Compound & System & Theory & Remark & R(Cl-Si) in the transition-state geometry, new bond [angstrom] & R(Ge-Si) in the transition-state geometry, new bond [angstrom] & TS bond length of the Ge–Cl bond that is cleaved [angstrom] & Lower bound on the imaginary mode frequency at the first-order saddle point [1/cm] \\
\hline
otherwise unpassivated Si(001)-(2×1) & reaction GeCl3* → GeCl2* + Cl* (decomposition of an adsorbed fragment; the group's Cl moves to a surface Si atom that is two bonds from its site, and its Ge atom bonds to a surface Si atom that is two bonds from its site) at the two atoms of one dimer (Si-GeCl3 and Si-Cl), surface cell area 2.36 nm² & r2SCAN+rVV10 & the surface rearranged as it relaxed & 2.12 & 4.03 & 3.61 & 69 \\